DFT results

When I$_\text{As}$ in gallium arsenide (GaAs) (defect charge of +2) is calculated with r2SCAN meta-GGA, the distance from I to Ga (the 4 nearest Ga) is 2.87 Å and the stretching force constant between I and Ga (the 4 nearest Ga) is 1.1 eV/Å².